## Sc-Pt-Al compound ScPtAl (Pnma), neutral aluminum vacancy, Al-rich
r2SCAN results
formation energy: 2.49 eV

## Ac-Mg-Au compound AcMg$_6$Au$_4$ (P$\bar{6}$m2), neutral magnesium vacancy
r2SCAN results
ΔM$_{tot}$ per vacancy: 0.00 μ_B

## NaZnGe (sodium zinc germanide) (Imm2), (0 3 1) surface
r2SCAN results
γ$_{surf}$: 0.51 J/m2

## Ge3Si (P-4m2), Cr on Si's site
the study of a defect (r²SCAN, against HSE06's band edges) results
defect formation energy E$_f$ (E$_F$ at midgap, most favorable chemical potentials): 2.53 eV
defect formation energy E$_f$ (most stable site, E$_F$ at mid-gap, growth conditions favoring the defect): 2.53 eV